DFT results

We ran HSE06+D3(BJ) on monoclinic iridium platinum sulfide IrPt₂S₆ in C2/m and found that its average DOS within approximately ±0.2 eV of the Fermi level is 0.261 states/eV per atom. We ran r²SCAN+D3(BJ) on a Ge(P) center in monoclinic KNbP₂O₈ in C2/c (substituted fraction x = 1/8) and found that its calculated HOMO-LUMO gap is 1.460 eV. We ran rev-vdW-DF2 on trigonal GeSe (germanium selenide) in P3m1 and found that its average DOS within approximately ±0.4 eV of the Fermi level is 0.103 states/eV per atom. We ran MACE-MPA-0 (machine-learned potential) on tetragonal Ta-Nb-W compound Ta₄NbW in P4/mmm and found that its incompressibility is 216 GPa.